Computed values

1. TlHg2Cl5 [P21/m], (110) surface: r2SCAN+rVV10 (remark: perhaps lowered by a distortion) surface energy 0.2 J/m2